First-principles data

ZrSi (space group Fm3̄m, no. 225) by LDA => E_f -0.76 eV per atom [observed: ZrSi (phase not stated): formation enthalpy = -154.81 kJ/mol, or -0.80224 eV/atom (298 K)]